First-principles data

1. Mo(NMe2)4 adsorbed on bare TiN(100), coverage 0.86 per nm², intact: r2SCAN+rVV10 shortest bond from adsorbate N to surface Ti 2.14 Å, shortest bond from adsorbate Mo to surface N 2.14 Å, largest change in Mo-N bond length on adsorption 0.323 Å, largest change in C-N bond length on adsorption -0.011 Å, largest change in C-H bond length on adsorption -0.010 Å